According to r²SCAN+rVV10, Ba4NiRhZn2 (P-6m2, no. 187) has a number of electrons in occupied 3d states per Zn atom of 10 and a centroid of the occupied Zn 3d PDOS (EF = 0) of -7.28 eV.
According to r²SCAN+rVV10, C13H17N3OS (P-1, no. 2) has a number of electrons in occupied 2p states per N atom of 3.3, a DOS-weighted average of E − E_VBM over occupied N 2p states of -4.37 eV, a number of electrons in occupied 3p states per S atom of 3.8 and a DOS-weighted average of E − E_VBM over occupied S 3p states of -3.19 eV.
At the r²SCAN+rVV10 level, ordered Mg0.5Zn0.5SnAs2 (I-4, no. 82) shows a number of electrons in occupied 3d states per Zn atom of 10, a DOS-weighted average of E − E_VBM over occupied Zn 3d states of -6.79 eV, a number of electrons in occupied 5s states per Sn atom of 1.3, a DOS-weighted average of E − E_VBM over occupied Sn 5s states of -7.94 eV, a number of electrons in occupied 5p states per Sn atom of 2.2 and a number of electrons in occupied 4s states per As atom of 1.7.
According to r²SCAN+rVV10, InSb2Se (P2_1/m, no. 11) has a number of electrons in occupied 5s states per In atom of 1.2, a centroid of the occupied In 5s PDOS (EF = 0) of -5.44 eV, a number of electrons in occupied 5p states per In atom of 1.6, a number of electrons in occupied 5s states per Sb atom of 1.7, a centroid of the occupied Sb 5s PDOS (EF = 0) of -9.14 eV and a number of electrons in occupied 5p states per Sb atom of 3.2.